According to r2SCAN, monoclinic cesium tetrafluoroarsenite (CsAsF$_4$) in Cc, monoclinic has a formation energy per atom of -2.57 eV atom⁻¹.
According to r2SCAN+rVV10, monoclinic B$_2$KO$_6$P in Cc, monoclinic has a formation energy per atom of -2.52 eV atom⁻¹.
At the r2SCAN level, rhombohedral B$_5$O$_{24}$P$_5$Pb$_4$ in R3, rhombohedral shows a formation energy per atom of -2.10 eV atom⁻¹.
According to PBE, trigonal Br$_3$I$_3$LaNaSn in P3, trigonal has a formation energy per atom of -1.30 eV atom⁻¹.
At the r2SCAN+rVV10 level, LiGe2SbO6 in C2/c shows a formation energy per atom of -1.83 eV atom⁻¹.
At the r2SCAN+rVV10 level, cubic potassium sodium oxide K$_3$NaO in Pm-3m, cubic shows a formation energy per atom of -0.59 eV atom⁻¹.
At the r2SCAN+rVV10 level, monoclinic H$_3$LiSe$_2$ in C2/m, monoclinic shows a formation energy per atom of -0.34 eV atom⁻¹.
At the r2SCAN+rVV10 level, trigonal BNO$_6$Pb$_2$ in P3, trigonal shows a formation energy per atom of -1.36 eV atom⁻¹.
According to HSE06, rhombohedral AlBiO$_3$ has a formation energy per atom of -2.08 eV atom⁻¹.
At the r2SCAN+rVV10 level, LaAgSiS4 in I-4 shows a formation energy per atom of -1.29 eV atom⁻¹.
According to r2SCAN+rVV10, monoclinic Li$_9$Al$_4$ intermetallic in C2/m, monoclinic has a formation energy per atom of -0.15 eV atom⁻¹.
According to r2SCAN, Mg2Zn3Si4As9 in C2 has a formation energy per atom of -0.29 eV atom⁻¹.